the (010) monoclinic ordered Cd0.8Hg0.2Se0.2Te0.8 surface (space group Cm, #8) (9.1 Å thick film) was studied in HSE06 hybrid DFT, where its VBM depth below vacuum equals 5.77 eV.
A (110)-oriented surface of monoclinic strontium orthosilicate (Sr2SiO4) (space group P2_1/m, #11) (7.7 Å thick film) was studied in r2SCAN+D3(BJ), where its VBM depth below vacuum equals 3.91 eV.
A sheet of Hf3S4SeTe (space group Cm) (1 layer) was studied in r2SCAN+D3(BJ)-ATM, where its VBM depth below vacuum equals 5.35 eV.
Within HSE06 hybrid DFT, a free-standing 2D crystal of orthorhombic MnTeMoO6 (space group P2_12_12, #18) (1 ML) (remark: not the ground state) is found to have a VBM depth below vacuum of 7.51 eV.
A free-standing 2D crystal of rhombohedral HfSn2SiO6 (space group R3, #146) (1 ML) was studied in rMS-RPBEl, where its VBM depth below vacuum equals 5.56 eV.
Within r2SCAN meta-GGA, a film with its surfaces parallel to the (110) planes of PtLaAs (~7 Å thick, indexed on the ordered crystal's axes) is found to have a VBM depth below vacuum of 3.62 eV.
The (100) surface of BaAl2S4 (space group P4/nbm) (3.8 Å film) was studied in GGA-PBEsol, where its VBM depth below vacuum equals 5.89 eV.
A free-standing 2D crystal of Ag2TeI6 was studied in GGA-PBEsol, where its VBM depth below vacuum equals 5.68 eV.